compound	symmetry	measured	theory	formation enthalpy [eV atom⁻¹]
Hf4ZnPb2C2	R3m	-	r²SCAN	-0.53
Ag2Te2Se	R-3m	-	r2SCAN+rVV10	-0.01
ZnInSnN3	C222	-	r2SCAN+rVV10	-0.13
Zr3Ta6PbSnC7	P3m1	-	r²SCAN	-0.69
Pb8Bi9Te9	C2/m	-	r2SCAN+rVV10	-0.28
ZrFeSi	Pnma	-	PBEsol	-0.84
CsRbPdTeO5	Pmmn	-	r²SCAN	-1.28
LaPd2Ga2	I4/mmm	-	r²SCAN	-0.84
Al3C4	P63/mmc	-	r²SCAN	0.12
HfGe	Pnma	-	r²SCAN	-0.68
Ni5Zn6Ga2	I-43m	-	r²SCAN	-0.23
ordered Mg0.5Cd0.5Te0.25S0.75	Pmn21	-	r2SCAN+rVV10	-1.09
Ba2PdGaSi2	Pmm2	-	optB88-vdW	-0.62
Co2PdO4	P-3m1	-	r²SCAN	-1.04
Rb14Si4Te3F24	R3	-	r²SCAN	-2.98
Ir2InSi2	I4/mmm	-	r²SCAN	-0.39
Bi15SbO8F32	P1	-	r2SCAN+rVV10	-2.39
Sr4Ca2CuNi4O15	C2	-	r²SCAN	-2.03
Ti3Os5Ge2	R-3m	-	r²SCAN	-0.52
potassium strontium vanadate (KSrVO4)	Pnma	-	r²SCAN	-2.88
CaSnN2	R-3m	-	r²SCAN	-0.60
beryllium fluoride (BeF2)	Cm	BeF2 (phase not stated): formation enthalpy -1011.7 kJ/mol (298 K)	r2SCAN+rVV10	-3.50
Sc3Hf2N5	C2/m	-	r²SCAN	-2.15
rutile-type zirconia	-	ZrO2 (phase not stated): formation enthalpy -1100.6 kJ/mol (298 K)	HSE06	-3.55
Ag2PbZnS4	I-4	-	r2SCAN+rVV10	-0.35
Mo3As	P4/nmm	-	r²SCAN	-0.04
W2OsN	P-6m2	-	r²SCAN	-0.29
SrHf2Ta2N5	R-3m	-	r²SCAN	-1.41
Mg11Zn4VSe16	I4/mmm	-	r²SCAN	-1.19
Mg16Hf15RuN32	P-4m2	-	r2SCANh	-1.60
ZnGaPS	Pmn21	-	r²SCAN	-0.72
ordered KBaNbTe0.125S3.875	Pm	-	HSEsol	-1.57